First-principles data

When the reaction [C2F3O2]* + HfCp(NMe2)3 → NMe2* + [C2F3O2]Hf(C5H5)(NMe2)2 (HfCp(NMe2)3 = (cyclopentadienyl)tris(dimethylamido)hafnium) at a full inhibitor layer of CF3COOH (bound by CF3COOH + OH* → C2O2F3* + H2O; 3.4 per nm²), less one molecule per cell, on a-SiO2 slab with 4.1 surface OH per nm² (1.45 nm² supercell) is calculated with r2SCAN+rVV10 (remark: one patch of a glass that a learned potential made; the slab has a lower form), the Bader charge of the reacting Si atom at the transition state is 3.27 e, the Bader charge of the reacting O atom at the transition state is -1.30 e, the Bader charge of the reacting Hf atom at the transition state is 2.37 e and the Bader charge of the reacting N atom at the transition state is -1.44 e.